Y2Pt4Ga3Si (space group P-4m2) by r2SCAN meta-GGA -> colour CIELAB (L*) 77, colour CIELAB (a*) 6, colour CIELAB (b*) 7, colour CIELAB (C*) 9
Au2PtIn (space group P4/mmm) by r2SCAN meta-GGA -> colour CIELAB (L*) 77, colour CIELAB (a*) -1, colour CIELAB (b*) 3, colour CIELAB (C*) 3
BaAg2BS4 (space group I-42m) by r2SCAN meta-GGA -> colour CIELAB (L*) 39, colour CIELAB (a*) 1, colour CIELAB (b*) -16, colour CIELAB (C*) 16
Pd4Ag3Au4 (space group Immm) by r2SCAN meta-GGA -> colour CIELAB (L*) 80, colour CIELAB (a*) 1, colour CIELAB (b*) 2, colour CIELAB (C*) 2
InSnSe (space group P-3m1) by r2SCAN+rVV10 -> colour CIELAB (L*) 68, colour CIELAB (a*) -2, colour CIELAB (b*) -4, colour CIELAB (C*) 5
Sr2PdZn3Ge4 (space group P-4m2) by r2SCAN meta-GGA -> colour CIELAB (L*) 73, colour CIELAB (a*) 5, colour CIELAB (b*) -6, colour CIELAB (C*) 7
Y2NiCu3 (space group Pmm2) by r2SCAN meta-GGA -> colour CIELAB (L*) 80, colour CIELAB (a*) 3, colour CIELAB (b*) 2, colour CIELAB (C*) 4
Sc2PdGa9 (space group P4/mmm) by r2SCAN meta-GGA -> colour CIELAB (L*) 87, colour CIELAB (a*) 0.00, colour CIELAB (b*) 1, colour CIELAB (C*) 1
Lu2NiSn6 (space group Cmmm) by r2SCAN meta-GGA -> colour CIELAB (L*) 81, colour CIELAB (a*) 1, colour CIELAB (b*) 3, colour CIELAB (C*) 3
Ta2W (space group I4/mmm) by r2SCAN meta-GGA -> colour CIELAB (L*) 76, colour CIELAB (a*) 1, colour CIELAB (b*) 1, colour CIELAB (C*) 1
Ca2ScPt7Ge3 (space group I-4m2) by r2SCAN meta-GGA -> colour CIELAB (L*) 80, colour CIELAB (a*) -1, colour CIELAB (b*) 5, colour CIELAB (C*) 5
ZrPd2 (space group I4/mmm) by r2SCAN meta-GGA -> colour CIELAB (L*) 69, colour CIELAB (a*) 1, colour CIELAB (b*) -5, colour CIELAB (C*) 5
Sr2Ag6Sn (space group P-3m1) by r2SCAN meta-GGA -> colour CIELAB (L*) 87, colour CIELAB (a*) -1, colour CIELAB (b*) 3, colour CIELAB (C*) 4
La4OsPtBr2 (space group P2/m) by r2SCAN+rVV10 -> colour CIELAB (L*) 62, colour CIELAB (a*) 4, colour CIELAB (b*) -7, colour CIELAB (C*) 8
La2YMgO (space group P4/mmm) by r2SCAN+rVV10 -> colour CIELAB (L*) 84, colour CIELAB (a*) -4, colour CIELAB (b*) 6, colour CIELAB (C*) 8
Y3ZnC3 (space group Pmma) by r2SCAN+rVV10 -> colour CIELAB (L*) 65, colour CIELAB (a*) 7, colour CIELAB (b*) 3, colour CIELAB (C*) 8
CaMgAgZn2 (space group Imm2) by r2SCAN meta-GGA -> colour CIELAB (L*) 91, colour CIELAB (a*) 3, colour CIELAB (b*) 10, colour CIELAB (C*) 10
MgAgAu2 (space group I-4m2) by r2SCAN meta-GGA -> colour CIELAB (L*) 92, colour CIELAB (a*) -6, colour CIELAB (b*) 29, colour CIELAB (C*) 30
Ag2AuGa8 (space group C2/m) by r2SCAN meta-GGA -> colour CIELAB (L*) 90, colour CIELAB (a*) -1, colour CIELAB (b*) 1, colour CIELAB (C*) 1
Magnéli phase V5O9 (space group P-1) by r2SCAN+U -> colour CIELAB (L*) 46, colour CIELAB (a*) 10, colour CIELAB (b*) -2, colour CIELAB (C*) 11
YPd4P2 (space group Cmmm) by r2SCAN meta-GGA -> colour CIELAB (L*) 77, colour CIELAB (a*) 1, colour CIELAB (b*) 6, colour CIELAB (C*) 6
Co5Zn2GaB2 (space group P4/mbm) by r2SCAN meta-GGA -> colour CIELAB (L*) 76, colour CIELAB (a*) 2, colour CIELAB (b*) 9, colour CIELAB (C*) 10
ScPdAuZn (space group F-43m) by r2SCAN meta-GGA -> colour CIELAB (L*) 74, colour CIELAB (a*) 26, colour CIELAB (b*) 14, colour CIELAB (C*) 30
Sr2Pd3CuGa4 (space group P-4m2) by r2SCAN meta-GGA -> colour CIELAB (L*) 87, colour CIELAB (a*) -1, colour CIELAB (b*) 7, colour CIELAB (C*) 8